When the Ti_La defect (site 2 of 2) in La2YScO6 (R3) (site fraction 1/6) is calculated with optPBE-vdW, the net magnetic moment of the simulation cell (spin only) is 1 μ_B and the maximum spin magnetic moment on a single atom is 0.743 μ_B.

We ran hybrid DFT (HSE06) on Sc4Ru3Co (100) (I4/mmm) (slab thickness = 6.7 Å) and found that its electronic DOS in a window of about ±0.2 eV centered on the Fermi energy is 0.373 states/eV per atom, its spin polarisation in the vicinity of the Fermi level is 1.80 % and its maximum spin magnetic moment on a single atom is 1.806 μ_B.

When TiPd3 (100) (I4/mmm) (slab thickness = 5.8 Å) is calculated with DFT (LDA), the electronic DOS in a window of about ±0.2 eV centered on the Fermi energy is 0.907 states/eV per atom.

When the neutral Pd_Zn defect (site 2 of 3) in La2Pd3Zn4Al (P-4m2) (30 atoms per supercell, pure elements as reference) is calculated with DFT (r2SCAN), the defect formation enthalpy ΔHf is -0.19 eV.

We ran N12 on Y2RhSi2 (100) (P4/mbm) (slab thickness = 6.5 Å) and found that its electronic DOS in a window of about ±0.2 eV centered on the Fermi energy is 0.872 states/eV per atom.

When the (100) surface of HfPtPd2 (I4/mmm) (4.0 Å film) is calculated with r²SCAN+D3(BJ), the electronic DOS in a window of about ±0.2 eV centered on the Fermi energy is 0.391 states/eV per atom.

We ran hybrid DFT (HSE06) on Ba2Pt3Zn6 (P31m) and found that its electronic DOS in a window of about ±0.4 eV centered on the Fermi energy is 0.321 states/eV per atom.

When ordered Mg0.5Zn2.5Hf2 (110) (P4/mmm) (slab thickness = 4.6 Å) is calculated with DFT-PBEsol, the workfunction is 4.04 eV.

We ran DFT-PBEsol on In8GaBi2 (010) (Immm) (slab thickness = 8.0 Å) and found that its workfunction is 3.99 eV.

We ran r²SCAN+rVV10 on the neutral Va_Te defect (site 2 of 8) in WMo2VTe8 (P3m1) (36-atom host supercell) and found that its average outward displacement of the defect's nearest neighbors is 0.475 angstrom and its displacement d_max of the most displaced host atom is 1.733 angstrom.

When the La_Ca defect in CaC6 (P6_3/mmc) (site fraction 1/8) is calculated with MS-B86bl (remark: doubtful: it includes the strain energy of another functional's geometry), the ΔE_sub is -0.63 eV.

When Mg4Pt2GaSi (11-20) (P-6m2) (slab thickness = 4.3 Å) is calculated with DFT (r2SCAN), the γ_surf is 1.18 J m-2.

We ran r²SCAN+SOC on ordered Ta0.5Nb0.5Mo (010) (Cmm2) (slab thickness = 6.9 Å) and found that its electronic DOS in a window of about ±0.2 eV centered on the Fermi energy is 0.942 states/eV per atom.

We ran hybrid DFT (HSE06) on the Ni_Cr defect in Mo2CrMn3 (R-3m) (site fraction 1/4) and found that its electronic DOS in a window of about ±0.4 eV centered on the Fermi energy is 0.779 states/eV per atom.

We ran r²SCAN+SOC on MgHgZn4Te6 (P3m1) and found that its enthalpy of formation is -0.56 eV atom⁻¹.

When Heusler FeCo2Ge (Fm-3m) is calculated with WC, the electronic DOS in a window of about ±0.4 eV centered on the Fermi energy is 1.121 states/eV per atom, the spin polarisation in the vicinity of the Fermi level is -67.16 % and the maximum spin magnetic moment on a single atom is 2.842 μ_B.

When ScTiAg4 (P4/mmm) is calculated with HSE12, the theoretical electronic band gap is 0.00 eV.

When the (100) surface of MgSnP (P4/nmm) (8.8 Å film) is calculated with DFT (LDA) (remark: doubtful: it includes the strain energy of another functional's geometry), the γ_surf is 0.58 J m-2.

When the neutral Y_Na defect in NaYCoWO6 (P2_1) (40-atom host supercell) is calculated with hybrid DFT (HSE06) (remark: doubtful), the theoretical maximum bandgap in the neighbourhood of the Fermi energy is 2.293 eV and the theoretical energy of the lowest unoccupied state relative to the highest occupied state is 0.283 eV.

When a 2D sheet of Ca2CdI6 (P-31m) (1 layer thick) is calculated with DFT (LDA) (remark: doubtful: it includes the strain energy of another functional's geometry), the enthalpy of formation is -1.66 eV atom⁻¹.

When Ni3Cu2Al (P-3) is calculated with DFT (LDA), the electronic DOS in a window of about ±0.4 eV centered on the Fermi energy is 0.917 states/eV per atom.

When ordered Mg0.5Cd0.5Te0.5Se0.5 (Cc) is calculated with r²SCAN+D3(BJ)+SOC, the directionally averaged hole effective mass (harmonic mean) is 0.365 m_e and the mixing energy relative to MgCdSe2 and MgCdTe2 in the I-42d structure is 8.285 meV atom⁻¹.

When chalcopyrite copper gallium selenide (110) (slab thickness = 4.0 Å) is calculated with DFT (r2SCAN), the electron affinity χ is 3.48 eV. In experiments on CuGaSe2 (I-42d), the electron affinity is 4 eV.

When In substituting for Ga (4-fold site) in YRh2Ga2 (Cmme) (1 in 12) is calculated with r²SCAN+SOC (remark: doubtful: it includes the strain energy of another functional's geometry), the ΔE_sub is 0.60 eV.